Computed values

| Crystal | Space group | Method | net spin moment [Bohr magnetons per atom] |
|---|---|---|---|
| Pd8Cr | I4/mmm, no. 139 | r2SCAN meta-GGA | 0.00 |